## TiN(111), with a full layer of O in the places of the next N, and H on one O in three, carrying the product of O-H* + CoCp(CO)2 → O-Co(CO)2* + CpH, H2 adsorbed, lateral cell area 0.93 nm², under 10 Pa of gas
transition-state theory on r²SCAN+rVV10 results
remark: not checked against measurements; includes a rearrangement of the surface; the precursor's own reaction is doubtful
log10 θ$_{mol}$,eq (fractional, non-reactive) at 250 °C: -9.0

## hydroxylated (0001) surface of wurtzite ZnO with 5.6 bridging OH groups per nm², reaction Ru(EtCp)2 → Ru(EtCp)* + EtCp* (Ru(EtCp)2 = bis(ethylcyclopentadienyl)ruthenium), A = 1.08 nm² per cell
r²SCAN+rVV10 results
remark: not checked against measurements; the polar slab has an unscreened field
reaction energy before product desorption, relative to the separated reactants: -0.74 eV

## bare Pt(111), reaction MoCl5 → MoCl4* + Cl* at a full inhibitor layer of butanethiol (bound by BuSH → C4H9S* + ½ H2; 5.4 per nm²), 1.67 nm² cell, gas at 10 Pa
transition-state theory on optB88-vdW//r²SCAN+rVV10 results
remark: not checked against measurements; an unconfirmed saddle; each molecule is taken to wait as the bound ion; includes a rearrangement of the surface; the adsorbed precursor is ionized, so this holds only at about one per cell; the inhibitors move aside, over an unknown barrier; the product can fall back, so it assumes a further step that takes 1 s; with estimated vibrations
log10 of the net turnover frequency in s⁻¹ at 250 °C, neglecting competing reactions: -26.8
log10 of the net turnover frequency in s⁻¹ at 400 °C, neglecting competing reactions: -23.8
log10 of the net turnover frequency in s⁻¹ at 550 °C, neglecting competing reactions: -21.9

## bare TiC(100), reaction RuCp2 → Ru(C5H5)* + C5H5* (RuCp2 = bis(cyclopentadienyl)ruthenium), 1.21 nm² cell
rev-vdW-DF2//r²SCAN+rVV10 results
remark: r2SCAN+rVV10 missed its lab check on barriers; a lower path may exist; a structure isn't fully relaxed; the path was followed in a higher electronic state
activation energy from the adsorbed state: 2.10 eV
ΔE$_{TS}$ (vs. separated reactants): 1.52 eV

## clean tungsten (110) surface, reaction MoF6 → MoF5* + F* at a full inhibitor layer of aniline (bound by aniline → C6H6N* + ½ H2; 2.7 per nm²), less one molecule per cell,, A = 1.48 nm² per cell
r²SCAN+rVV10 results
remark: an unconfirmed saddle
interatomic distance between the reacting molybdenum and fluorine atoms at the transition state: 2.59 Å
interatomic distance between the reacting molybdenum and tungsten atoms at the transition state: 2.91 Å
interatomic distance between the reacting fluorine and tungsten atoms at the transition state: 2.28 Å

## OH-terminated wz-CoO(0001), 5.7 bridge-bonded OH per nm², a model for cobalt's native oxide, H2 adsorbed on a full inhibitor layer of ethanol (bound by EtOH + OH* → C2H5O* + H2O; 5.7 per nm²), A = 1.40 nm² per cell
r²SCAN+rVV10 results
remark: includes a rearrangement of the surface; the reference surface relaxed to a lower form
difference in cell dipole moment, after minus before adsorption (positive if its positive end points outward): -0.04 e Å
ΔZPE for adsorption: 0.07 eV
entropy change on adsorption (harmonic approximation, 250 °C, 1 bar): -88 J/(mol K)

## amorphous SiO$_{2}$ with 4.1 OH/nm², reaction C8H11O2Si* + H2O → C8H12O3Si + H* at a full inhibitor layer of trimethoxy(phenyl)silane (bound by SiPh(OMe)3 + H* → SiC8H11O2* + CH4O; 2.1 per nm²), A = 1.45 nm² per cell
rev-vdW-DF2//r²SCAN+rVV10 results
remark: r2SCAN+rVV10 missed its lab check on layers' densities and losses; a higher saddle may lie on the way; one patch of a glass that a learned potential made; the slab has a lower form
activation energy from the adsorbed state: 1.60 eV
ΔE$_{TS}$ (vs. separated reactants): 0.92 eV

## Mo(110), with half a layer of O in threefold hollows (2×1), reaction [C4H9S]* + Ru(tmm)(CO)3 → [C4H9S]Ru(tmm)(CO)2* + CO (Ru(tmm)(CO)3 = tricarbonyl(trimethylenemethane)ruthenium) at a full inhibitor layer of butanethiol (bound by BuSH → C4H9S* + ½ H2; 5.0 per nm²), less one molecule per cell,, 1.82 nm² cell
optB88-vdW//r²SCAN+rVV10 results
remark: not checked against measurements; a higher saddle may lie on the way; an unconfirmed saddle; the reference layer relaxed to a lower form
ΔE$_{TS}$ (vs. separated reactants): 1.53 eV
activation energy from the adsorbed state: 2.15 eV

## amorphous Si3N4 with 4.3 NH2 and 4.3 NH per nm², reaction N-H* + Hf(NMe2)4 → N-Hf(NMe2)3* + HNMe2 (Hf(NMe2)4 = tetrakis(dimethylamido)hafnium) at a full inhibitor layer of phenol (bound by phenol → C6H5O* + H*; 1.7 per nm²), 1.16 nm² cell
HSE06-D3(BJ)//r²SCAN+rVV10 results
remark: not checked against measurements; its edge-sharing tetrahedra may be unusually reactive; one patch of a glass that a learned potential made; the slab has a lower form
ΔE$_{TS}$ (vs. separated reactants): -0.32 eV
activation energy from the adsorbed state: 0.92 eV
shift of the transition-state energy by the inhibitor, inhibited less uninhibited surface, each at its best site: 0.60 eV
reaction energy before product desorption, relative to the separated reactants: -0.88 eV
overall reaction energy, separated reactants to separated products: -1.08 eV

## amorphous HfO$_{2}$ with 6.7 OH/nm², reaction O-H* + GaCl3 → O-GaCl2* + HCl at a full inhibitor layer of aniline (bound by aniline + OH* → C6H6N* + H2O; 4.2 per nm²), A = 1.19 nm² per cell
HSE06-D3(BJ)//r²SCAN+rVV10 results
remark: not checked against measurements; one patch of a glass that a learned potential made
ΔE$_{TS}$ (vs. separated reactants): 0.52 eV
activation energy from the adsorbed state: 1.66 eV
shift of the transition-state energy by the inhibitor, inhibited less uninhibited surface, each at its best site: 1.87 eV
reaction energy before product desorption, relative to the separated reactants: 0.34 eV
overall reaction energy, separated reactants to separated products: -0.23 eV

## clean distorted cubic-phase TaN(100), tetrakis(dimethylamido)hafnium adsorbed on a full inhibitor layer of bis(dimethylamino)dimethylsilane (bound by SiMe2(NMe2)2 → SiC4H12N* + C2H6N*; 1.3 per nm²), A = 1.54 nm² per cell
optB88-vdW//r²SCAN+rVV10 results
remark: not checked against measurements; its electronic state is in doubt; the ideal slab's distortion is peculiar to this cell
molecular ΔE$_{ads}$ (negative for binding): -1.04 eV

## amorphous Al2O3 with 7.2 F per nm², reaction Hf(NMe2)4 → Hf(NMe2)3* + NMe2* (Hf(NMe2)4 = tetrakis(dimethylamido)hafnium) at a full inhibitor layer of aniline (bound by aniline → aniline*; 0.9 per nm²), 1.11 nm² cell, gas at 10 Pa
transition-state theory on rev-vdW-DF2//r²SCAN+rVV10 results
remark: not checked against measurements; from a constrained structure, not a true saddle; in the adsorbed product the ligand only bridges to the surface; no saddle was found; one patch of a glass that a learned potential made; the product can fall back, so it assumes a further step that takes 1 s; the slab has a lower form; with estimated vibrations
log10 of the net turnover frequency in s⁻¹ at 150 °C, neglecting competing reactions: 0.4
log10 of the net turnover frequency in s⁻¹ at 250 °C, neglecting competing reactions: -3.1
log10 of the net turnover frequency in s⁻¹ at 350 °C, neglecting competing reactions: -5.4

## clean copper (111) surface, reaction Ru(chd)(CO)3 → Ru(chd)(CO)2* + CO* (Ru(chd)(CO)3 = tricarbonyl(1,3-cyclohexadiene)ruthenium) at a full inhibitor layer of pyridine (bound by pyridine → C5H4N* + ½ H2; 4.7 per nm²), less one molecule per cell,, A = 1.48 nm² per cell
r²SCAN+rVV10 results
remark: an unconfirmed saddle; the inhibitors move aside, over an unknown barrier
interatomic distance between the reacting ruthenium and carbon atoms at the transition state: 3.01 Å
interatomic distance between the reacting ruthenium and copper atoms at the transition state: 2.75 Å
interatomic distance between the reacting carbon and copper atoms at the transition state: 1.85 Å

## Si$_{0.5}$Ge$_{0.5}$(100)(2×1) at 1 ML Cl coverage (one Cl on each dimer atom), reaction PH2(tBu) → PH(tBu)* + H* (PH2(tBu) = (tert-butyl)phosphine), A = 1.22 nm² per cell
rev-vdW-DF2//r²SCAN+rVV10 results
remark: r2SCAN+rVV10 missed its lab check on barriers; one random arrangement of the alloy
ΔE$_{TS}$ (vs. separated reactants): 0.74 eV

## clean ruthenium (0001) surface, reaction Co(CO)3(NO) → Co(CO)3* + NO*, A = 1.01 nm² per cell
optB88-vdW//r²SCAN+rVV10 results
remark: r2SCAN+rVV10 missed its lab check on barriers; the saddle may be that of another motion
activation energy from the adsorbed state: 0.44 eV
ΔE$_{TS}$ (vs. separated reactants): -2.91 eV

## disordered RuO$_{2}$ on Ru(0001) with an OH density of 3.8 nm⁻² (ruthenium native-oxide model), tricarbonyl(trimethylenemethane)ruthenium adsorbed on a full inhibitor layer of pyridine (bound by pyridine → pyridine*; 1.9 per nm²), A = 1.57 nm² per cell
r²SCAN+rVV10 results
remark: not checked against measurements; one patch of a glass that a learned potential made; the reference layer relaxed to a lower form
molecular ΔE$_{ads}$ (negative for binding): -1.08 eV

## bare Ru(0001) versus hydroxylated monoclinic HfO2(-111), with 2.3 terminal OH and 2.3 bridging OH per nm², initial uptake of bis(ethylcyclopentadienyl)ruthenium with no inhibitor, precursor partial pressure 10 Pa
transition-state theory on r²SCAN+rVV10 (no better than guessing on published processes) results
remark: this method missed its lab check on sticking probabilities; first steps on ideal surfaces, not a film's selectivity; this approach missed its lab check on selectivity; uptake on Ru(0001) may be too high; uptake on crystalline HfO2 may be too high
log10 of the uptake rate on Ru(0001) over that on crystalline HfO2 (150 °C): 18.3
log10 of the uptake rate on Ru(0001) over that on crystalline HfO2 (250 °C): 14.6
log10 of the uptake rate on Ru(0001) over that on crystalline HfO2 (350 °C): 12.5

## dimerized Ge(100)-(2×1) surface saturated with one H atom per dimer atom, reaction AsH3 → AsH2* + H*, lateral cell area 1.28 nm², under 10 Pa of gas
transition-state theory on HSE06-D3(BJ)//r²SCAN+rVV10 results
remark: r2SCAN+rVV10 missed its lab check on sticking probabilities; the product can fall back, so it assumes a further step that takes 1 s; with estimated vibrations
log10 of the net turnover frequency in s⁻¹ at 150 °C, neglecting competing reactions: -18.4
log10 of the net turnover frequency in s⁻¹ at 250 °C, neglecting competing reactions: -15.0
log10 of the net turnover frequency in s⁻¹ at 350 °C, neglecting competing reactions: -14.4
log10 of the net turnover frequency in s⁻¹ at 450 °C, neglecting competing reactions: -14.1

## clean cobalt (0001) surface, reaction C2H3O2* + H2O → AcOH + OH* at a full inhibitor layer of acetic acid (bound by AcOH → C2H3O2* + ½ H2; 6.8 per nm²), lateral cell area 1.47 nm², under 10 Pa of gas
transition-state theory on optB88-vdW//r²SCAN+rVV10 results
remark: r2SCAN+rVV10 missed its lab check on layers' densities and losses; an upper limit; from a constrained structure, not a true saddle; with estimated vibrations
Arrhenius activation energy E$_{a}$ with the adsorbed state as initial state, T = 250 °C: 0.60 eV
decadic logarithm of the rate coefficient in s⁻¹ for reaction out of the adsorbed state at 250 °C: 9.4
log10 of the fraction of impinging molecules that react at 250 °C: -2.4

## Si(100)-(2×1), with one NH2 and one H on each dimer, and every NH2 on the same side of the row, MoCl5 adsorbed, 1.18 nm² cell, gas at 10 Pa
transition-state theory on r²SCAN+rVV10 results
remark: not checked against measurements; includes a rearrangement of the surface; the adsorbed molecule has a nearly broken bond
log10 θ$_{mol}$,eq (fractional, non-reactive) at 250 °C: 0.0

## amorphous WO3 with 4.1 OH per nm² (a model of tungsten's native oxide), reaction O-[C5H13O2Si]* + HfCl4 → O-HfCl3* + [C5H13O2Si]Cl at a full inhibitor layer of trimethoxy(propyl)silane (bound by Si(nPr)(OMe)3 + H* → SiC5H13O2* + CH4O; 2.0 per nm²), 1.46 nm² cell
r²SCAN+rVV10 results
remark: not checked against measurements; from a constrained structure, not a true saddle; one patch of a glass that a learned potential made
ΔE$_{TS}$ (vs. separated reactants): 1.42 eV
activation energy from the adsorbed state: 2.41 eV

## hydroxylated monoclinic ZrO2(-111), with 4.5 bridging OH per nm², carrying the product of Ru(acac)2(CO)2 → Ru(acac)(CO)2* + acac*, reaction Ru(acac)(CO)2* + H2 → RuH(CO)2* + Hacac, A = 1.33 nm² per cell
HSE06-D3(BJ)//r²SCAN+rVV10 results
remark: not checked against measurements; the precursor's own reaction is doubtful
reaction energy before product desorption, relative to the separated reactants: 1.03 eV
overall reaction energy, separated reactants to separated products: 1.49 eV
reaction energy for desorption of the gaseous product: 0.46 eV

## AlN(0001), with NH2 on three in four of the top Al atoms and NH3 on the rest, carrying the product of N-H* + RuCp2 → N-Ru(C5H5)* + CpH, reaction Ru(C5H5)* + H2 → RuH* + CpH, A = 1.00 nm² per cell
r²SCAN+rVV10 results
remark: not checked against measurements; the polar slab has an unscreened field; the reference surface relaxed to a lower form
reaction energy before product desorption, relative to the separated reactants: 0.96 eV

## Cu2O(100) with 5.6 bridging OH per nm² (a model of copper's native oxide), carrying the product of O-H* + Ru(acac)2(CO)2 → O-Ru(acac)(CO)2* + Hacac, reaction Ru(acac)(CO)2* + H2 → RuH(CO)2* + Hacac, A = 1.43 nm² per cell
r²SCAN+rVV10 results
remark: the precursor's own reaction is doubtful; the reference surface relaxed to a lower form; the surface rearranged as it relaxed
ZPE correction to the transition-state energy, relative to the separated reactants: 0.09 eV

## bare W-terminated WC(0001), reaction Hf(NMe2)4 → C8H23HfN4* + H* (by C-H scission; Hf(NMe2)4 = tetrakis(dimethylamido)hafnium) at a full inhibitor layer of (dimethylamino)trimethylsilane (bound by SiMe3(NMe2) → SiC4H12N* + CH3*; 1.1 per nm²), lateral cell area 0.88 nm², under 10 Pa of gas
transition-state theory on optB88-vdW//r²SCAN+rVV10 results
remark: not checked against measurements; from a constrained structure, not a true saddle; with estimated vibrations
Arrhenius activation energy E$_{a}$ with the adsorbed state as initial state, T = 250 °C: 0.55 eV
decadic logarithm of the rate coefficient in s⁻¹ for reaction out of the adsorbed state at 250 °C: 3.0
log10 of the fraction of impinging molecules that react at 250 °C: -5.5

## bare C54-TiSi2(001), reaction Hf(NMe2)4 → C8H23HfN4* + H* (by C-H scission; Hf(NMe2)4 = tetrakis(dimethylamido)hafnium) at a full inhibitor layer of aniline (bound by aniline → C6H6N* + H*; 4.5 per nm²), 1.57 nm² cell, gas at 10 Pa
transition-state theory on r²SCAN+rVV10 results
remark: not checked against measurements; a higher saddle may lie on the way; assumes that the H is carried off; the inhibitors move aside, over an unknown barrier; the slab has a lower form; with estimated vibrations
log10 of the net turnover frequency in s⁻¹ at 150 °C, neglecting competing reactions: -31.4
log10 of the net turnover frequency in s⁻¹ at 250 °C, neglecting competing reactions: -26.8
log10 of the net turnover frequency in s⁻¹ at 350 °C, neglecting competing reactions: -23.7